interstitial O near the interface of amorphous Al2O3 on amorphous InGaZn4O7, 0.1 Å into the amorphous Al2O3 from interface 1, bonded to 2 O at charge +2, bonded to 2 Al + 3 Zn at charge -2 by r²SCAN (remark: one site in one model; a metastable level in HSE06; the glass itself may hold the carrier; not converged with the cell's size; its depth differs with its charge; the same calculation in HSE06 missed its lab check) => (+2/+1) charge transition level above the a-InGaZn4O7 VBM 0.47 eV
zinc on the hafnium site near the interface of a-HfO2 on a-InGaZn4O7, 5.9 Å into the amorphous HfO2 from interface 1, at a site bonded to 6 O by HSE (remark: one site in one model; a metastable level; includes a wider rearrangement of the stack; involves a charge at which the stack's own anions bond to each other; not converged with the cell's size; this method missed its lab check) => (0/-1) charge transition level above the a-InGaZn4O7 VBM 2.24 eV, (0/-1) charge transition level below the CBM of amorphous InGaZn4O7 0.23 eV, (0/-1) charge transition level above the a-HfO2 VBM 2.12 eV, (0/-1) charge transition level below the CBM of amorphous HfO2 3.44 eV